With HSE06+SOC, we obtain for mobile holes (h⁺) in bismuth selenide (Bi2Se3) (space group No. 12) a highest power factor over relaxation time (300 K) of 9.1 ×10¹⁰ W/(m K² s), a highest power factor over relaxation time (600 K) of 25 ×10¹⁰ W/(m K² s) and a highest power factor over relaxation time (900 K) of 39 ×10¹⁰ W/(m K² s). With HSE06+SOC, we obtain for holes in RbAg3S2 (space group C2/m) a highest power factor over relaxation time (300 K) of 11 ×10¹⁰ W/(m K² s), a highest power factor over relaxation time (600 K) of 22 ×10¹⁰ W/(m K² s) and a highest power factor over relaxation time (900 K) of 34 ×10¹⁰ W/(m K² s).